First-principles data

r²SCAN on r²SCAN+rVV10 geometries gives a surface O atom (bonded to Si, and to Si of the adsorbate; 0.3 Å below the adsorbate-free surface's top heavy atom) beside the adsorbed product of the step O-SiH3* + N2H4 → O-SiH2(NHNH2)* + H2 (earlier: SiH3(NiPr2) binds at O-H and loses NiPr2 as HNiPr2) on α-cristobalite SiO2(101) with 4.9 single silanols per nm² (coverage 0.61 per nm²) (remark: the product may have lower forms) an O Bader charge (ground state) of -1.64 e and a q<sub>Bader</sub>(O) with the core hole (hole charge included) of -0.92 e. r²SCAN+rVV10 gives lanthanum-doped HfO<sub>2</sub>, antipolar orthorhombic phase (Pbca), 6.25% of cation sites doped, 1.56% of oxygen sites vacant as compensation (lattice-matched to the polar phase's (111) plane under +2% biaxial strain, own minimum-energy orientation, cation disorder from a single Hf<sub>30</sub>La<sub>2</sub>O<sub>63</sub> SQS) a mean atomic charge of La from Bader analysis of 2.16 e, a mean atomic charge of Hf from Bader analysis of 2.73 e and a mean atomic charge of O from Bader analysis of -1.37 e. r²SCAN+rVV10 on rev-vdW-DF2 geometries predicts that an ordered monolayer of the thiol C6H6S (R-SH → RS* + H*, R = phenyl, H* on a surface anion) on bare α-Al2O3(1-102) (2.74 molecules per nm², 2 per cell) (remark: this kind of calculation missed its lab check; such changes were mostly too negative) has a vacuum level shift ΔE<sub>vac</sub> on coating, excluding band bending of 0.06 eV. HSE06+rVV10 on r²SCAN+rVV10 geometries gives one Sr atom on a free-standing octahedral (1T) HfS<sub>2</sub> monolayer missing one S atom from the upper face and a nearest S atom from the lower face (remark: the same calculation in r2SCAN+rVV10 missed its lab check) an E<sub>sheet</sub> + E<sub>free</sub> atom − E<sub>sheet</sub>+atom at the most stable site of 3.25 eV, a transition-state energy for penetration relative to the free atom of -1.07 eV, a most favourable site energy, adatom on the perfect sheet taken as zero of 0.07 eV and an energy at the top of the pass-through path measured from the adatom state on the pristine monolayer of 2.25 eV. r²SCAN ΔSCF on r²SCAN+rVV10 geometries gives a surface Al atom (bonded to 3 N, and to Cl of the adsorbate; level with the adsorbate-free surface's top heavy atom; Al-N 1.78 to 1.90 Å, Al-adsorbate Cl 2.29 Å; one of 2 alike) beside intact adsorbed TaCl5 on bare (10-10) face of AlN (coverage 1.08 × 10¹⁴ cm⁻²) (remark: its lab check passed, but had no case like this; partly dissociated, with a bond stretched by over 18%; at best metastable, as a reacted form is lower) an Al 2p3/2 BE shift from the substrate signal of 0.36 eV, an initial-state term of ΔE<sub>B</sub>(Al 2p3/2) relative to the substrate line of 0.28 eV and a final-state (screening) contribution to the Al 2p3/2 binding energy shift from the substrate line of 0.08 eV. PBEsol predicts that Ir at the Σ3 (111)[1-10] symmetric tilt grain boundary in fcc Cu (one solute atom per 0.66 nm²) (remark: only its sign in r2SCAN was checked against measurements) has a Rice-Wang change in work of separation per solute atom, solute at its most stable site on either fracture surface (negative if embrittling) of 0.12 eV. HSE06-D3(BJ)//r²SCAN+rVV10 predicts that the reaction H2(g) + Cl* → H* + HCl(g) (exchange with a surface group; the molecule's H atom bonds to the surface group's Cl atom, and the rest of the molecule stays on the surface) at a surface In atom at the trench's edge on β2 phase of the otherwise clean InAs(001)-(2×4) surface (H adsorbed on a neighbouring As atom, 2.96 nm² slab cell) (remark: not checked against measurements) has an activation energy from the adsorbed state of 1.08 eV, a transition-state energy relative to the separated reactants of 0.98 eV, a reverse barrier from the adsorbed products of 0.12 eV and an overall barrier height, largest energy difference between any state and a later, higher one, counting desorption of 1.31 eV. r²SCAN ΔSCF on r²SCAN+rVV10 geometries predicts that a C atom (in a molecule with no bond to the surface; bonded to 3 C and Ru; one of 2 alike) of intact adsorbed Ru(EtCp)2 on β-Si<sub>3</sub>N<sub>4</sub>(0001) surface with 6.0 NH<sub>2</sub> and 6.0 NH groups per nm² (coverage 0.67 × 10¹⁴ cm⁻²) (remark: its lab check passed, but had no case like this) has an E<sub>B</sub>(C 1s) (adsorbate-free surface E<sub>vac</sub> = 0, calibrated to one experimental line) of 289.10 eV. LC-ωPBE-D3(BJ)/SMD//B3LYP-D4 predicts that the aqueous cleavage of the Si-N bond of Si(OPO(OH)2)(OH)2-NHSiH3 (a cluster model of nitride in phosphoric acid) by HF2⁻ with NH4⁺ (3 further explicit waters, etchant at 1 mol/L, its parts already together, associative path) (remark: this method missed its lab check) has a Gibbs energy change ΔG for forming the prereaction complex from the separated reactants at 25 °C of -2.2 kJ/mol, a G(TS1) − G(separated reactants) for Si–F bond formation with H transfer at 25 °C of 15.9 kJ/mol, a ΔG(INT) vs. separated reactants (adduct, 25 °C) of -40.1 kJ/mol, a Gibbs free energy of TS2 (Si–N bond cleavage) relative to the separated reactants at 25 °C of -23.0 kJ/mol and a ΔG(separated reactants → product complex) at 25 °C of -82.5 kJ/mol. r2SCAN gives an O atom (bonded to 1 In and 3 Zn; 3.49 Å from the defect) at an O vacancy holding one H (charge +1; as H on metal; the missing O was bonded to 2 In and 2 Zn; nearest metals Zn at 2.0 Å, In at 2.2 Å, Zn at 2.3 Å, In at 2.4 Å and In at 2.8 Å) in amorphous indium-zinc oxide (1:5 In:Zn) (remark: such values missed their lab check; a learned potential made the glass) a ¹⁷O C_Q of 3.16 MHz and a quadrupolar asymmetry of 0.50. r2SCAN predicts that an In atom (with a share of the trapped electrons; neighbours O at 2.10, 2.18 and 2.40 Å; H at 2.11 Å; nearest metal In at 2.82 Å; 1.4 Å from the defect) at an O vacancy with one H 2.6 Å away (charge -1; as H on metal; the missing O was bonded to 2 In and 1 Ga; the metals nearest to the vacant site are In at 1.4 Å, In at 1.9 Å, Ga at 2.2 Å, In at 3.4 Å and In at 3.4 Å) in amorphous indium-gallium oxide (2:1 In:Ga) (remark: not checked against measurements; a learned potential made the glass; metals trap two of the electrons, and in HSE06 such forms are almost never as stable as charge +1; without the cell's charged background, about 0.2 eV higher per unit of positive charge; with the core hole its sign may differ) has an In 1s binding energy shift in the initial-state approximation, relative to the In mean in the pristine film of 0.51 eV and an initial-state ΔBE(In 1s) vs. the same atom without the defect of 1.09 eV. HISS gives an O vacancy defect near the interface of an amorphous SiO<sub>2</sub> film with a β-Ga<sub>2</sub>O<sub>3</sub>(-201) substrate (1.0 Å into β-Ga<sub>2</sub>O<sub>3</sub> from interface 1, site bonded to 3 Ga) (remark: one site in one model; the same calculation in HSE06 missed its lab check) a Fermi-level position of the +2/0 charge-state crossover above the β-Ga<sub>2</sub>O<sub>3</sub> VBM of 3.13 eV. RPBE ΔSCF on r²SCAN+rVV10 geometries gives a C atom (bonded to 2 H, N and C; C-N 1.45 Å, C-C 1.53 Å) of intact adsorbed Zr(NEtMe)4 on adsorbate-free Ru(0001) (coverage 0.63 × 10¹⁴ cm⁻²) (remark: its lab check passed, but had no case like this; the hole is probably overscreened in this small cell; a charge-transfer final state, so the main line may lie higher) a C 1s binding energy (referenced to the Fermi level, calibrated to one measured line) of 286.05 eV. LAK on r²SCAN geometries predicts that Ga:CdS in the wurtzite (P6₃mc) structure at [Ga] = 2.8×10²⁰ cm⁻³, i.e. 1.39% of the Cd sites (periodic dopant array, charge state q = 0, cell fixed to the undoped r2SCAN+rVV10 lattice, no SOC) (remark: not checked against measurements) has an E<sub>F</sub> − E<sub>C</sub> of 0.619 eV. rev-vdW-DF2//r²SCAN+rVV10 predicts that the reaction O-H* + O-Zr(NMe2)3* → (O)2Zr(NMe2)2* + HNMe2 (later ligand exchange; following O-H* + Zr(NMe2)4 → O-Zr(NMe2)3* + HNMe2; the grafted Zr is bonded to two O of the surface) on hydroxylated monoclinic HfO2(-111), with 2.3 terminal OH and 2.3 bridging OH per nm² (1.31 nm² cell) (remark: not checked against measurements; other bonds change too) has an energy change of reaction, final state = separated products of 1.73 eV, a reaction energy ΔE before by-product desorption, products adsorbed of 0.36 eV and a ΔE<sub>des</sub> of the gaseous product of 1.37 eV. DD-PBE0 on HSE06 geometries gives Al on B's site next to Si on B's site in h-BN (space group P63/mmc) (at the measured lattice, charge 0, spin 1/2, about C1 symmetry, nucleus: Si with 3 N at 1.68 to 1.71 Å, part of the defect and with the most spin) (remark: the isotropic part lacks core polarization) a ²⁹Si isotropic hyperfine coupling constant of -771 MHz and a ²⁹Si dipolar hyperfine coupling T (A∥ = a<sub>iso</sub> + 2T) of -59.9 MHz. PBE0-D3(BJ)/SMD//B3LYP-D4 predicts that Ge-Si bond oxidation in SiGe (modeled as a Ge(OH)<sub>3</sub>-SiH<sub>3</sub> cluster) by peracetic acid (PAA) in aqueous solution (multistep oxidation in 1 M etchant with 3 extra explicit solvent waters) (remark: this method missed its lab check; the change with temperature is unreliable; ωB97M-V's barriers for Ge and SiGe are far above those from measured etch rates) has a common logarithm of the transition-state theory (TST) rate per bond per second in 1 molar etchant at 80 °C of 2.3. LAK on r²SCAN geometries predicts that an In atom (bonded to 5 O and 1 H; to 6 O without the defect; 2.16 Å from the defect) at an O vacancy holding one H (charge +1; as H on metal; the missing O was bonded to 1 In and 2 Ga; nearest metals Ga at 1.9 Å, Ga at 2.1 Å, In at 2.2 Å, Ga at 3.6 Å and Ga at 3.6 Å) in amorphous In-Ga oxide (In:Ga = 1:5) (remark: such values missed their lab check, which had only other elements; a learned potential made the glass; the sign means little, as η is near 1) has a ¹¹⁵In NMR quadrupolar coupling parameter C_Q of -136 MHz. HSE06 predicts that a substitutional Ni impurity at the Zr site in baddeleyite (ZrO<sub>2</sub>) (charge state -1, total spin 1/2, approximate point group C1) has a sum of Ni atomic spin populations of 1.03 electrons, a sum of O atomic spin populations of -0.05 electrons and a sum of Zr atomic spin populations of 0.01 electrons. r2SCAN predicts that diffusion of the interstitial N along the coincidence interface of C54 TiSi2(001) with bcc Ta(110) (matched at 6:15 surface cells, rotated by 10.7°, Ta strained by 1.6% and 0.2%, with a the shortest axis and c the longest) (remark: this method missed its lab check; an idealized interface; the defect probably lies lower away from the interface) has a ΔE<sub>m</sub> ([110]) of 1.86 eV, a migration activation energy in-plane, at right angles to [110] of 1.86 eV, a minimum migration barrier over directions, relative to the bulk value of 0.93 eV and a migration barrier in the easiest direction minus the bulk's, plus the segregation energy of -2.39 eV. DD-PBE0 predicts that H_i in a-In-Hf-Zn-O (In:Hf:Zn = 3:1:2) (number of atoms: 145, sample index: 6, Fermi level: CBM, reference: ½H<sub>2</sub>) (remark: a learned potential made the glass; the activation energy is too high, to judge by measurements on In-Ga-Zn oxides; corrected for the glass's own relaxation) has a formation plus migration energy for long-range diffusion, from the lowest-energy site, charge state +1 of 0.77 eV. r²SCAN+rVV10 gives polar orthorhombic (Pca21) ZrO<sub>2</sub> with Gd on 12.5% of the cation sites and compensating vacancies on 3.12% of the O sites (lattice-matched to the polar phase's (001) plane under -2% biaxial strain, own minimum-energy orientation, cation disorder from a single Zr<sub>28</sub>Gd<sub>4</sub>O<sub>62</sub> SQS) (remark: not checked against measurements) an energy difference ΔE w.r.t. the monoclinic (m) film of -8.8 meV per formula unit. B2GP-PLYP-D3(BJ)//ωB97X-D3(BJ) predicts that the gas-phase dissociative ionization e⁻ + MnCp(CO)2(NH3) → MnCp(CO)(NH3) + CO⁺ + 2 e⁻ (remark: not checked against measurements; the double hybrid and the other functionals disagree; a ground state's spin is unsure; spin-contaminated) has an E<sub>th</sub> (thermochemical, 0 K) of 17.01 eV. r²SCAN ΔSCF on r²SCAN+rVV10 geometries gives a Cl atom (bonded to In) of intact adsorbed InCl3 on adsorbate-free Ir(111) (coverage 0.98 × 10¹⁴ cm⁻²) (remark: not checked against measurements; at best metastable, as a reacted form is lower; a charge-transfer final state, so the main line may lie higher) a BE(Cl 2p3/2) + Φ(adsorbate-free surface) − BE(Cl 2p3/2, Cl bonded to In in InCl<sub>3</sub> gas) of -2.59 eV and a Cl 2p3/2 BE shift due to final-state effects, referenced to Cl bound to In in InCl<sub>3</sub> vapor (WF of the adsorbate-free surface added to the BE) of -1.90 eV.